DFT results

As measured, bulk GaN (zincblende, F-43m) has a band gap of 3.27 eV (direct).
Q: What does PBE give for the (110) surface of zinc-blende GaN in F-43m (14.6 Å film)?
A: The calculated direct band gap is 1.682 eV.

Q: What does PBEsol give for the (0001) surface of Lu in P63/mmc (8.0 Å film)?
A: The average distance from each atom to its closest neighbor is 3.297 Å, the distance between the top and bottom atomic planes of the slab is 5.258 Å and the shortest interatomic distance is 3.297 Å.